First-principles data

SiH2I2* → SiH2I* + I* step on Si-terminated t-WSi2(112) at a CO precoverage of 9.6 nm⁻², 1.24 nm² cell by rev-vdW-DF2 (remark: this method missed its lab check on clean surfaces' barriers; the layer has a lower arrangement that the search missed; the barrier may be too high, as the path starts above the reactants' lowest state; the surface itself rearranges; counts from the reactant's rearranged layer; the top may be too high, as its layer is in a higher form than the reactant's; the search may have missed a lower arrangement of the layer; may include a further rebuilding of the surface; the layer is metastable; only an estimate, as no saddle converged) → transition-state energy relative to the gas-phase reactant 1.28 eV
monoclinic Ga2O3, oxygen-site selenium, charge +3, spin 1/2, on the O site with 3 Ga at a mean 1.91 Å, about C1 symmetry, nucleus: Ga with 5 O at 1.88 to 2.02 Å and 1 Se at 2.89 Å, 2.89 Å from the atom with the most spin by DD-PBE0 on HSE06 geometries (remark: this charge is never the stable one; the isotropic part lacks core polarization) → gallium-69 contact hyperfine constant -17.5 MHz, dipolar hyperfine coupling T(⁶⁹Ga) (A∥ = A_iso + 2T) 1.14 MHz
amorphous ternary oxide containing indium and zinc in a mole ratio of 1 to 2, O atom (neighbours Zn at 2.02 Å (which has 4 O), In at 2.12 Å (5 O), Zn at 2.16 Å (5 O), In at 2.19 Å (4 O); 2.85 Å from the defect) at an O vacancy (charge 0; the missing O was bonded to 2 In and 1 Zn; nearest metals Zn at 1.6 Å, In at 1.7 Å, In at 1.8 Å, In at 3.3 Å and Zn at 3.6 Å), 1 eV broadening, energy scale calibrated to ZnO's measured peak by r2SCAN with half a core hole (remark: not checked against measurements; a learned potential made the glass) → O K-edge XAS peak cross-section (1st of 5 peaks) 0.61 Mb, maximum cross-section σ_max of O K-edge absorption peak 2 of 5 1.08 Mb, O K-edge absorption cross section at the 3rd of 5 peaks 0.96 Mb, σ_abs at the 4th of 5 O K-edge maxima 0.60 Mb, σ_abs at the 5th of 5 O K-edge maxima 0.49 Mb
otherwise clean Ge(001)-(2×1) surface, reaction Ga(C2H5)2* → GaC2H5* + H* + C2H4(g) (β-hydride elimination; the group's β H atom goes to a surface Ge atom that is three or more bonds from its site) at the two atoms of one dimer (Ge-Ga(C2H5)2 and Ge-H), 2.56 nm² cell by transition-state theory on HSE06-D3(BJ)//r2SCAN+rVV10 (remark: not checked against measurements; the surface rearranged as it relaxed) → log10[k(300 °C)/s⁻¹] 4.1, log10[k(400 °C)/s⁻¹] 5.3, log10[k(500 °C)/s⁻¹] 6.3